Computed values

According to DFT-HSE06, V_Ge near the SiO2/Si0.75Ge0.25(001) interface with Si0.75Ge0.25 coherently strained to Si (6.3 Å into the Si0.75Ge0.25 from interface 1, at a site bonded to 1 Ge + 3 Si) (remark: one site in one model; one charge is only metastable; a nearby site is lower; a lower state of another sort isn't counted; this method missed its lab check) has a vertical level above valence band of Si0.75Ge0.25 (charge +1 to 0) of 0.10 eV, a relaxation energy after the vertical transition (charge +1 to 0) of 0.17 eV and a mass-weighted displacement ΔQ between the charge states (+1/0) of 8.6 amu^½ Å.